With transition-state theory on r2SCAN+rVV10, we obtain for a single H adatom on monolayer h-BN (remark: this method missed its lab check on barriers; the prefactor is assumed, and may be tenfold off; only a scale, as the barrier is under 3 kT) a single-path hopping rate in the most favorable direction at 25 °C of 6.2e+12 s⁻¹, a single-path hopping rate in the most favorable direction at 100 °C of 7.8e+12 s⁻¹, a single-path hopping rate in the most favorable direction at 250 °C of 1.1e+13 s⁻¹ and a single-path hopping rate in the most favorable direction at 400 °C of 1.4e+13 s⁻¹.